* Au₅Ag₄Zn₄ (P1̄, No. 2), neutral Ag antisite on the Au site (Ag_Au) (next to 3 Ag, 4 Au and 5 Zn), 26-atom cell: r2SCAN meta-GGA (remark: doubtful) D(E) averaged from about 0.4 eV below to about 0.4 eV above EF 0.295 states/eV per atom
* Zn4S3Te (P-4m2): r²SCAN-L theoretical largest Eg near the Fermi energy 1.460 eV, theoretical energy of the lowest unoccupied state relative to the highest occupied state 1.460 eV